Calculated properties

[r2SCAN+rVV10] W3Te2Se4 (P-6m2), (0001) surface, ending in Se over W, Se and Te, from the bulk band edges: EA = 4.03 eV
[hybrid DFT (HSE06)] YSc3O6(110) slab (Ia-3, cubic), ScO termination above O and Sc2O2, from the bulk band edges: EA = 1.10 eV
[hybrid DFT (HSE06)] potassium acid oxalate(10-2) slab (P21/c, monoclinic), K termination above HCO3, from the bulk band edges: EA = 2.39 eV
[hybrid DFT (HSE06)] Li2O2 (C2/m), (001) surface, ending in Li over O, from the bulk band edges: EA = 0.43 eV
[hybrid DFT (HSE06)] Mg4MnTe4Se(110) slab (I-4, tetragonal), a half layer of Te termination above Mn, from the bulk band edges: EA = 3.11 eV
[r2SCAN+rVV10] Ba2GeSb4S10(101) slab (P42/mbc, tetragonal), S termination above a half layer of Ba, a half layer of S, a half layer of Ba, SbS, Sb and SbS, from the bulk band edges: EA = 3.38 eV
[DFT (r2SCAN)] NiGaCr4Se8(111) slab (F-43m, cubic), a half layer of Cr termination above Ni, from the bulk band edges: EA = 4.91 eV
[DFT (r2SCAN)] Cu3PSe2S2(100) slab (Pmn21, orthorhombic), a half layer of Cu termination above S, from the bulk band edges: EA = 4.81 eV
[r2SCAN+rVV10] Ba2Ca2BiSbS (I4mm), (112) surface, ending in half a plane of S over Sb, from the bulk band edges: EA = 3.35 eV
[hybrid DFT (HSE06)] C12H6KN4O2S (P21/m), (010) surface, ending in O over KC12N4H6S, from the bulk band edges: EA = 4.19 eV
[hybrid DFT (HSE06)] CoInTiS3(10-1) slab (P21/m, monoclinic), In termination above S, from the bulk band edges: EA = 3.76 eV
[DFT (r2SCAN)] cadmium oxyorthosilicate(001) slab (P4/nmm, tetragonal), a half layer of Cd termination above O, from the bulk band edges: EA = 3.39 eV
[hybrid DFT (HSE06)] ZnH2Se2O8(001) slab (P21/c, monoclinic), O termination above H, O (out of SeO), Se (out of SeO), O and O, from the bulk band edges: EA = 4.37 eV
[DFT (r2SCAN)] Ru2SeS3 (P21), (010) surface, ending in SeS over 2 Ru, from the bulk band edges: EA = 4.64 eV
[r2SCAN+rVV10] Tl3VSe4(100) slab (I-43m, cubic), 2 Se termination above Tl3V, from the bulk band edges: EA = 4.49 eV
[DFT (r2SCAN)] CuTi2O2(PO4)2(100) slab (P21/c, monoclinic), a half layer of Cu termination above O, from the bulk band edges: EA = 6.28 eV